DFT results

Task: estimate the HSE06 result for the point defect Ru_Hf in monoclinic HfO2 (remark: less sure for a partly filled d or f shell; the host's gap may be too narrow).
Answer: transition level above valence band (-1/-2) 4.09 eV, transition level below conduction band (-1/-2) 1.60 eV, transition level above valence band (-2/-4) 5.21 eV and transition level below conduction band (-2/-4) 0.47 eV

Q: What does HSE06 give for Pt2Ga (space group Pmma) (r2SCAN structure, axes b < c < a)?
A: The product ρλ of resistivity and mean free path (constant mean free path, along a) is 56.5 ×10⁻¹⁶ Ω m², the product ρλ of resistivity and mean free path (constant mean free path, along b) is 42.8 ×10⁻¹⁶ Ω m², the product ρλ of resistivity and mean free path (constant mean free path, along c) is 86.2 ×10⁻¹⁶ Ω m² and the product ρλ of resistivity and mean free path (constant mean free path, from the conductivity's mean over directions) is 57.0 ×10⁻¹⁶ Ω m².

Task: estimate the r2SCAN result for the point defect V_N in Si2N2O (space group Cmc2_1) (M_tot = 0 μ_B at q = +1, M_tot = 1 μ_B at q = 0) (remark: the same atoms are lower as another defect).
Answer: mass-weighted displacement ΔQ between the charge states (+1/0) 3.16 amu^½ Å and largest displacement of an atom between the charge states (+1/0) 0.39 Å

Task: estimate the r²SCAN + Boltzmann transport with a constant mean free path result for Zr5Sn3S (space group P63/mcm) (r2SCAN structure) (remark: this method missed its lab check; the bands' parts of the mean Hall coefficient nearly cancel, so unequal scattering could change even its sign; so anisotropic that a polycrystal's value can lie far from the mean).
Answer: apparent carrier density from the size of the mean Hall coefficient at 295 K 20.3 ×10²² cm⁻³ and Hall mobility at 295 K per nm of mean free path 0.102 cm²/(V s)

Task: estimate the r²SCAN+rVV10 result for bis(ethylcyclopentadienyl)ruthenium adsorbed on a full inhibitor layer of dichlorodimethylsilane (bound by SiMe2Cl2 → SiC2H6Cl* + Cl*; 1.7 per nm²) on clean (100) surface of TiN (1.78 nm² surface unit cell) (remark: not checked against measurements).
Answer: molecular adsorption energy (negative if bound) -1.02 eV

Q: What does r2SCAN give for an O atom (bonded to 4 Zn; 3.01 Å from the defect) at an O vacancy (charge +2; the missing O was bonded to 3 In and 1 Zn; nearest metals In at 2.2 Å, In at 2.4 Å, Zn at 2.5 Å, In at 2.5 Å and Zn at 3.1 Å) in amorphous InGaZnO4 (remark: such values missed their lab check; a learned potential made the glass)?
A: The quadrupole coupling C_Q of ¹⁷O is 3.27 MHz and the field-gradient asymmetry η is 0.41.

Q: What does ωB97X-D3(BJ) give for gaseous SbCl2I⁻ (doublet, anion of: dichloroiodoantimony)?
A: The harmonic wavenumber (mode 1 of 6 in ascending order) is 27 cm-1, the harmonic wavenumber (mode 2 of 6 in ascending order) is 64 cm-1, the harmonic wavenumber (mode 3 of 6 in ascending order) is 115 cm-1, the harmonic wavenumber (mode 4 of 6 in ascending order) is 139 cm-1, the harmonic wavenumber (mode 5 of 6 in ascending order) is 236 cm-1 and the harmonic wavenumber (mode 6 of 6 in ascending order) is 353 cm-1.

Q: What does r²SCAN on r²SCAN+rVV10 geometries give for the reaction Si-O + HF → Si-F + H-O of one molecule with one Si-O bond in carbon-doped oxide (SiCOH) with two CH3 for every three Si (amorphous Si27C18O45H54 model) (one site selected for low final-state energy, d(Si–O) = 1.64 Å, ∠Si–O–Si = 134°, attacked Si with 3 O and 1 C neighbors, leaving O with 2 Si) (remark: not checked against measurements; the glass is a bond-switching model)?
A: The energy of the molecule beside the bond before it reacts (relative to the free gas and the empty glass) is -0.28 eV.

Q: What does rev-vdW-DF2 give for the reaction Mo((CH3)3CN)2* + O* → Mo(CH3C(CH2)(CH3)N)((CH3)3CN)* + OH* on Mo(111) (remark: this method puts whole depositions too far uphill)?
A: The reaction energy (each species adsorbed separately) is 0.54 eV.

Task: estimate the rev-vdW-DF2 result for O_S in free-standing monolayer 1T-HfS2 (remark: a lower bound, as the guest's own compounds aren't counted; not checked against measurements).
Answer: formation energy when neutral (Hf-rich, with O from O2 gas) -4.93 eV and formation energy when neutral (S-rich, with O from O2 gas) -2.58 eV

Q: What does r²SCAN+rVV10 give for a slab model of the orthorhombic Pca21 HfO2 (001) surface (free-standing, 6 cation layers) (polar axis c, 1×2 cell, with 2 × (OH⁻ added on the positive face and H⁺ added on the negative face), doped with 1 Y for Hf and 1 interstitial H per 52 Å² cell, dopants in the middle layers) (remark: not checked against measurements; includes a lasting rearrangement of the host; sensitive to the arrangement of H; its sign can depend on which middle layer the dopants took)?
A: The change on doping in the vacuum-level step (polarization's positive face minus polarization's negative face) is -0.22 eV.

Q: What does B3LYP-D4/C-PCM give for Zr–O bond cleavage in ZrF3-OZr(OH)3 (a cluster model of ZrO2) by HCl in aqueous solution (1 M pre-complexed etchant, +3 explicit H2O, new metal-ligand bond forms first) (remark: this method missed its lab check; the metal has fewer neighbors than in many solids, so may react far more easily than its film; the metal may hold too few waters; ωB97M-V's barriers on metals are below measured ones; forms with a further bridge, which can be much lower, were left out)?
A: The Gibbs energy rise at 25 °C (between the two points that set ωB97M-V's barrier) is 60.9 kJ/mol.

Q: What does ωB97M-V without VV10//ωB97X-D3(BJ) give for gaseous GeF3 (name: trifluorogermyl radical) (remark: not checked against measurements)?
A: The mean static electronic polarizability is 4.41 Å³.

Task: estimate the rev-vdW-DF2 result for the OH adlayer on the Si-terminated HfSi(210) surface (b < c < a) (1.07 nm² surface supercell) (remark: not checked against measurements; lies above a mixture of thinner and denser layers in rev-vdW-DF2).
Answer: mean formation energy per adsorbate (5.6 per nm², against H2O(g) and H2(g)) -1.13 eV and mean formation energy per adsorbate (11.2 per nm², against H2O(g) and H2(g)) -0.95 eV

Q: What does PBEsol on HSE06 geometries give for the Si_C-H_i complex in 4H-SiC (4H polytype, charge 0, spin 1/2, on the hexagonal site of C, about Cs symmetry, nucleus: Si with 1 H at 1.66 Å and 4 Si at 2.15 to 2.19 Å, part of the defect, 1.66 Å from the atom with the most spin) (remark: this charge is never the stable one; the isotropic part lacks core polarization)?
A: The isotropic ²⁹Si hyperfine coupling a is -49.3 MHz and the axial ²⁹Si hyperfine coupling b (A∥ = a + 2b) is -10.2 MHz.

Task: estimate the optB86b-vdW on r²SCAN geometries result for the point defect Al_C in Mo2C (molybdenum carbide) (space group Pbcn) (rich limits from the elemental reference phases or the onset of spontaneous vacancy formation, neglecting secondary compound phases) (remark: not checked against measurements).
Answer: solution energy (Mo-rich, Al from bulk Al) 4.33 eV and solution energy (C-rich, Al from bulk Al) 4.89 eV

Task: estimate the HSE06 on r²SCAN geometries result for Sc on Zn's site at the coherent twin boundary on (111) in ZnSe (space group F-43m) (a rotation twin, charge +1) (remark: not checked against measurements).
Answer: segregation energy (on the site nearest the fault plane, negative if bound, from the side of the polar fault on which the guest's energy is lower) -0.016 eV and segregation energy (on the lowest site near the fault, negative if bound, from the side of the polar fault on which the guest's energy is lower) -0.036 eV

Q: What does B2GP-PLYP-D3(BJ)//ωB97X-D3(BJ) give for the gas-phase dissociative ionization e⁻ + WMe5 → WMe4⁺ + CH3 + 2 e⁻ (remark: not checked against measurements)?
A: The thermochemical threshold energy at 0 K is 8.30 eV.

Task: estimate the ωB97M-V//r²SCAN+rVV10 result for Ta(NMe2)5 adsorbed on hydroxylated α-Al2O3(0001), with 15.3 bridging OH per nm² (undissociated, 0.73 molecules/nm²) (remark: not checked against measurements).
Answer: adsorption energy (negative if bound) -0.99 eV

Q: What does ωB97X-D3(BJ) give for the gas-phase abstraction Ru(PhEt)(chd) + OH → Ru(cyclo[CH2CHCHCHCHCH])(PhEt) + H2O (PhEt: ethylbenzene, chd: 1,3-cyclohexadiene)?
A: The Hirshfeld charge on the Ru in the first product is 0.29 e, the O-H distance (new bond in the second product) is 0.96 Å, the O-H Mayer bond order (new bond in the second product) is 1.00 and the Hirshfeld charge on the O in the second product is -0.33 e.

Task: estimate the PBEsol result for interstitial O solute at the asymmetric Σ17 grain boundary in fluorite-phase CoSi2 with boundary planes (1 -5 5) and (-7 -1 1) and misorientation angle 61.9° (position 41 in the MLIP stability order of 77 sites (most stable = 1), coverage of 0.99 solute atoms per nm²) (remark: not checked against measurements; may depend on the cell's size).
Answer: segregation energy from its most stable site in bulk CoSi2 (negative if bound) 0.12 eV

Task: estimate the rev-vdW-DF2//r²SCAN+rVV10 result for tetrakis(dimethylamido)hafnium adsorbed on a full inhibitor layer of 3-hexyne (bound by hexyne + H* → C6H11*; 2.7 per nm²), less one molecule per cell, on a-TiO2 slab with 4.1 surface OH per nm² (1.46 nm² surface unit cell) (remark: not checked against measurements; it binds more strongly between the inhibitors; one patch of a glass that a learned potential made).
Answer: molecular adsorption energy (negative if bound) -0.70 eV

Task: estimate the r²SCAN on r²SCAN+rVV10 geometries result for the reaction Si-O + H2S → Si-SH + H-O of one molecule with one Si-O bond in SiO2 in the amorphous state (one scissile bond of 1.64 Å selected for a low-lying transition state, with 4 O around the target Si and 2 Si around the leaving O, whose other bond is at 128° to it) (remark: barely checked against measurements; a learned potential made the glass; probably about 0.2 eV too low, to judge by coupled cluster on molecules).
Answer: transition-state energy (relative to the free gas and the empty glass) 1.32 eV and activation barrier (from the molecule's lowest state beside the bond) 1.40 eV

Task: estimate the ωB97X-D3(BJ) result for gaseous RhMeF⁻ (triplet, anion of: fluoro(methyl)rhodium).
Answer: Hirshfeld charge on the Rh atom -0.05 e, Hirshfeld charge on the methyl ligand -0.45 e, Hirshfeld charge on the F atom -0.50 e, Hirshfeld spin population on the Rh atom 1.86, Hirshfeld spin population on the methyl ligand 0.05 and Hirshfeld spin population on the F atom 0.08

Q: What does r²SCAN+rVV10 give for a 4-layer stack of MoS2 in AbA BcB CbC AcA stacking (sites lettered from the bottom, anions in capitals) (remark: not checked against measurements)?
A: The interlayer binding energy (per interface) is 22.13 meV/Å², the electrostatic potential step (vacuum above minus below) is 0.0 mV and the out-of-plane 2D polarization (positive upward) is 0.000 pC/m.

Q: What does r2SCAN give for an H atom (neighbours Zn at 1.67 Å (which has 4 O), In at 1.90 Å (5 O); nearest O at 2.37 and 2.50 Å) at interstitial H (charge -1; as H on metal; nearest metals Zn at 1.7 Å, In at 1.9 Å, Zn at 2.3 Å, Zn at 2.9 Å and Ga at 3.1 Å) in amorphous indium gallium zinc oxide with an atomic ratio of In:Ga:Zn = 1:1:2 (remark: such values missed their lab check, which had only other elements; a learned potential made the glass; usually not the lowest form at this charge; includes a lasting rearrangement of the glass)?
A: The quadrupole coupling C_Q of ²H is 0.079 MHz and the field-gradient asymmetry η is 0.12.

Task: estimate the transition-state theory with Eckart tunneling on ωB97M-V//ωB97X-D3(BJ) result for the homogeneous gas-phase silylation step MoOCl4 + Si2Cl6 → MoO(SiCl3)Cl3 + SiCl4 (remark: not checked against measurements).
Answer: log10 of the rate constant in cm³ molecule⁻¹ s⁻¹ (100 °C, high-pressure limit) -42.5, log10 of the rate constant in cm³ molecule⁻¹ s⁻¹ (200 °C, high-pressure limit) -36.9, log10 of the rate constant in cm³ molecule⁻¹ s⁻¹ (300 °C, high-pressure limit) -33.2 and log10 of the rate constant in cm³ molecule⁻¹ s⁻¹ (400 °C, high-pressure limit) -30.5

Task: estimate the DD-PBE0 on HSE06 geometries result for the point defect V_Ti in antiferrodistortive TiSrO3 (charge -3, spin 1/2, about C1 symmetry, nucleus: Sr with 12 O at 2.60 to 3.05 Å, 3.05 Å from the atom with the most spin, mean of 2 alike) (remark: this charge is never the stable one; some of the distortion may be the host's own; the isotropic part lacks core polarization).
Answer: isotropic ⁸⁷Sr hyperfine coupling a 0.84 MHz and axial ⁸⁷Sr hyperfine coupling b (A∥ = a + 2b) -0.17 MHz

Q: What does PBEsol give for a contact between two (110) faces of MoSi2 in the C11b structure separated by 11.3 chlorine atoms per square nanometre (written bottom/top, parallel close-packed rows) (remark: the same calculation in r2SCAN missed its lab check; an idealized interface; the parted faces rebuild)?
A: The work of separation (at the weakest cut) is 0.15 J/m².

Q: What does r²SCAN with HSE06 band edges give for the point defect Sb_B in cubic BAs (space group F-43m) (remark: an unsure finite-size correction)?
A: The transition level above valence band (+2/+1) is 0.94 eV and the transition level below conduction band (+2/+1) is 0.88 eV.

Task: estimate the transition-state theory on optB88-vdW//r²SCAN+rVV10 result for dicarbonyl(methylcyclopentadienyl)(nitrosyl)molybdenum adsorbed on a full inhibitor layer of (dimethylamino)trimethylsilane (bound by SiMe3(NMe2) → SiC5H14N* + ½ H2; 2.0 per nm²) on W (110), bare (1.48 nm² surface unit cell) (remark: not checked against measurements; with estimated vibrations).
Answer: log10 of the rate constant of molecular desorption in s⁻¹ (150 °C) 10.0, log10 of the rate constant of molecular desorption in s⁻¹ (250 °C) 11.5 and log10 of the rate constant of molecular desorption in s⁻¹ (350 °C) 12.6

Q: What does r2SCAN give for an O atom (bonded to 2 In and 1 Zn; 3.64 Å from the defect) at an O vacancy holding one H (charge +1; as H on metal; the missing O was bonded to 2 In and 1 Zn; nearest metals In at 1.9 Å, In at 2.2 Å, Zn at 3.0 Å, Ga at 3.2 Å and In at 3.7 Å) in amorphous In-Ga-Zn oxide (In:Ga:Zn = 3:1:1) (remark: such values missed their lab check; a learned potential made the glass; includes a lasting rearrangement of the glass)?
A: The quadrupole coupling C_Q of ¹⁷O is 4.45 MHz and the field-gradient asymmetry η is 0.73.